r²SCAN gives V$_{4}$WRh$_{5}$ in Pmmm, no. 47 a log-log slope of magnetic moment versus volume of 10.7 and a modulus of hydrostatic compression of 242 GPa.
r²SCAN gives HfMnRuIr in F$\bar{4}$3m, no. 216 a log-log slope of magnetic moment versus volume of 0.31 and a modulus of hydrostatic compression of 209 GPa.
r2SCAN+rVV10 predicts that Ba2Pt2Al in R-3m has a log-log slope of magnetic moment versus volume of -3.29 and a modulus of hydrostatic compression of 21.5 GPa.
r²SCAN predicts that Sc$_{2}$FeC$_{2}$ in C2/m, no. 12 has a log-log slope of magnetic moment versus volume of 1.23 and a modulus of hydrostatic compression of 121 GPa.
r²SCAN gives FeCoNiIr in Pmmm, no. 47 a log-log slope of magnetic moment versus volume of 0.90 and a modulus of hydrostatic compression of 218 GPa.
r²SCAN gives o-Fe$_{7}$C$_{3}$ in Pnma, no. 62 a log-log slope of magnetic moment versus volume of 0.78 and a modulus of hydrostatic compression of 246 GPa. Experiment gives Fe7C3 (phase not stated) a bulk modulus of 186 GPa (300 K, ferromagnetic, powder X-ray diffraction).
r²SCAN predicts that FeAl$_{3}$ in Cmcm, no. 63 has a log-log slope of magnetic moment versus volume of 6.77 and a modulus of hydrostatic compression of 116 GPa.
r²SCAN predicts that MoCrP in P$\bar{6}$2m, no. 189 has a log-log slope of magnetic moment versus volume of 2.62 and a modulus of hydrostatic compression of 207 GPa.